Calculated properties

[DFT (r2SCAN)] Tl2MoO6 in C2/c: magnetic moment per atom = 0.00 Bohr magnetons per atom
[DFT (r2SCAN)] CrVOI2 in P42/mmc (remark: the magnetic order is undecided): magnetic moment per atom = 0.22 Bohr magnetons per atom
[r2SCAN+U+rVV10] Cu2CoSbO5 in Cm (remark: the magnetic order is undecided): magnetic moment per atom = 0.08 Bohr magnetons per atom
[DFT (r2SCAN)] GaZrO4 in C2/m: magnetic moment per atom = 0.00 Bohr magnetons per atom
[r2SCAN+rVV10] Bi2Sn3Se3 in Pm-3m: magnetic moment per atom = 0.00 Bohr magnetons per atom
[DFT (r2SCAN)] TiNbMn4SnSb in P4/mmm: magnetic moment per atom = 1.33 Bohr magnetons per atom
[r2SCAN+rVV10] Hg2Te in Cmcm: magnetic moment per atom = 0.00 Bohr magnetons per atom
[r2SCAN+rVV10] RuTa2O7 in Cm: magnetic moment per atom = 0.00 Bohr magnetons per atom
[DFT (r2SCAN)] PdH in Fm-3m: magnetic moment per atom = 0.00 Bohr magnetons per atom
[r2SCAN+rVV10] InTaF8 in P21/c: magnetic moment per atom = 0.00 Bohr magnetons per atom
[DFT (r2SCAN)] Cd3InCr8AsSe3S12 in Pm: magnetic moment per atom = 0.86 Bohr magnetons per atom
[DFT (r2SCAN)] ZrMnFe in P3m1: magnetic moment per atom = 0.00 Bohr magnetons per atom
[r2SCAN+U+rVV10] CoTeO3 in R-3: magnetic moment per atom = 0.00 Bohr magnetons per atom
[DFT (r2SCAN)] Na2Ca2Nb6W3Te3O36 in P-3m1: magnetic moment per atom = 0.00 Bohr magnetons per atom
[DFT (r2SCAN)] Ba6SrI14 in R-3: magnetic moment per atom = 0.00 Bohr magnetons per atom
[DFT (r2SCAN)] Co4Ge5 in P-4c2: magnetic moment per atom = 0.00 Bohr magnetons per atom
[DFT (r2SCAN)] WBeB in P-62m: magnetic moment per atom = 0.00 Bohr magnetons per atom
[r2SCAN+U] Mg2CrWO6 in P1: magnetic moment per atom = 0.00 Bohr magnetons per atom
[r2SCAN+U] Cu3FeRh4O9 in P-6m2 (remark: the magnetic order is undecided): magnetic moment per atom = 0.00 Bohr magnetons per atom
[DFT (r2SCAN)] LaW2N3 in I4/mmm: magnetic moment per atom = 0.00 Bohr magnetons per atom
[DFT (r2SCAN)] BaNi2Cu2Au2ZnSn2 in P21/m: magnetic moment per atom = 0.00 Bohr magnetons per atom
[DFT (r2SCAN)] Ti2Co3RhIn2 in Pn-3m: magnetic moment per atom = 0.00 Bohr magnetons per atom
[hybrid DFT (HSE06)] alpha-NbO2 in I41/a: magnetic moment per atom = 0.00 Bohr magnetons per atom
[DFT (r2SCAN)] L12 ZrPt3 in Pm-3m: magnetic moment per atom = 0.00 Bohr magnetons per atom
[DFT (r2SCAN)] Ti2VCoZnSi in P4/nmm (remark: the magnetic order is undecided): magnetic moment per atom = 0.00 Bohr magnetons per atom
[DFT (r2SCAN)] Ac2O3 in P-3m1: magnetic moment per atom = 0.00 Bohr magnetons per atom
[r2SCAN+rVV10] ZrNO4 in C2/m: magnetic moment per atom = 0.00 Bohr magnetons per atom
[hybrid DFT (HSE06)] La2Re3O9 in I23: magnetic moment per atom = 0.00 Bohr magnetons per atom
[DFT (r2SCAN)] Mn2HfSe4 in Cmmm: magnetic moment per atom = 0.00 Bohr magnetons per atom
[r2SCAN+U] ZnNiFeGaO5 in P3m1: magnetic moment per atom = 0.22 Bohr magnetons per atom
[DFT (r2SCAN)] Pa2CrSi2 in Amm2: magnetic moment per atom = 0.00 Bohr magnetons per atom
[HSEsol] Cs3Sb2Br9 in P-3m1: magnetic moment per atom = 0.00 Bohr magnetons per atom